- polar Pca2_1 Hf$_{0.5}$Zr$_{0.5}$O$_{2}$(001) slab between the Ta faces of two TaN(111) electrodes shorted together, 8-cation-plane film, ordered alloy, TaN (rock salt) strained in-plane to the film, abrupt interfaces, single domain, P referenced to cubic fluorite, top interface short of 1/2 O per outermost cation, P pointing toward the top interface: PBEsol with a finer k-mesh on r²SCAN+rVV10 geometries (remark: not checked against measurements; an electrode reconstructed; an electrode reconstructed in the reference capacitor; includes any change in the interface's reconstruction) formation energy of the O-deficient interface from the stoichiometric one, referenced to O$_{2}$ at 0 K without correction 5.08 eV per O removed